Computed values

[r2SCAN+U, with HSE06's ε∞] Ra2BaNiO4 (space group P4/nmm): static relative permittivity = 29.4